Simulation summary

formula  case  theory  maximum restoring force on the departing fragment [eV/Å]  rise of the departing fragment at the greatest force [Å]
initially clean Al(111) with 14.5 Cl atoms added per nm²  recoil ejection of Cl from the surface, kick along the outward normal to the Cl atom, which has 1 Cl-Al bond to the surface and is outermost, 0.83 nm² cell at 0 K, one trajectory after a recoil of 4.307 eV, the departing fragment being the kicked atoms with any ligands that hung on them, less any that have broken away  r2SCAN molecular dynamics  3.14  1.76